RPBE ΔSCF on r²SCAN+rVV10 geometries gives a surface Ru atom (bonded to H and 9 Ru; 1.2 Å below the adsorbate-free surface's top heavy atom; one of 2 alike) beside intact adsorbed ZnEt2 on Ru(0001)-p(2×2)-O (θ = 1/4, hcp sites) (coverage 0.57 per nm²) (remark: its lab check passed, but had no case like this; at best metastable, as a reacted form is lower) an EB(Ru 3d5/2) (EF = 0, calibrated to one experimental line) of 279.58 eV and a Ru 3d5/2 relative binding energy (substrate line set to zero) of -0.41 eV.